formula; case; functional; calculated minimum direct band gap [eV]; observed
zinc-blende gallium(III) phosphide; (110) surface, 15.4 Å thick layer; HSE06@PBE; 2.409; bulk GaP (F-43m): smallest direct gap 2.9 eV